Compound	Space group	System	Functional	Result
1T-VS2	P-3m1	-	TM	magnetic moment 0.26 μB/atom
zircon-type HoPO$_4$(110) surface	-	4.9 Å thick	DFT-r2SCAN	largest spin moment on one atom 3.886 μB
copper aluminum oxide CuAl$_2$O$_4$	I4$_1$/amd	sodium substituting for aluminum (NaAl), 1 out of 8	v2-sregTM	density of states within about 0.4 eV of the Fermi level 0.311 states/eV per atom; spin polarisation near the Fermi level -78.93 %; net spin moment of the cell 5.953 μB; largest spin moment on one atom 0.793 μB
intermetallic Sc$_2$HfIn	P4/mmm	-	DFT-PBEsol	lattice constant a 3.240 Å; lattice constant c 8.374 Å
intermetallic Ti$_2$Mo$_2$Ru(110) surface	I4/mmm	6.5 Å thick	PET-MAD-S 1.6 (machine-learned potential)	surface energy 2.85 J/m2
YNi2Ga	R-3m	-	AM05	density of states within about 0.2 eV of the Fermi level 0.617 states/eV per atom; mean Fermi velocity 4.768 10⁵ m/s
Cu$_3$SbSe$_4$	I$\bar{4}$2m	zirconium substituting for antimony (ZrSb), 1 out of 4	DFT-r2SCAN	density of states within about 0.4 eV of the Fermi level 0.402 states/eV per atom
yttrium lutetium fluoride YLuF$_6$	Fm$\bar{3}$m	-	DFT-PBEsol	volume 19.9 Å³/atom